Calculated properties

crystal	symmetry	system	method	energy relative to the Pmma order with 0% unlike pairs [meV/atom]
La2Co2NiPt	#51	100% unlike-species pairs, Pmma ordering	PET-OMat-S (machine-learned potential)	-47.47